Computed values

compound & space group & system & functional & calculated width of the largest electronic gap close to E_F [eV] & calculated HOMO-LUMO energy gap ΔE_HL [eV] & total spin moment per cell [Bohr magnetons] & maximum spin magnetic moment on a single atom [Bohr magnetons] \\
\hline
O3RuTi & R-3 & neutral Ru monovacancy, 40 atoms/cell & DD-r2SCANH & 0.583 & 0.185 & 2 & 0.310 \\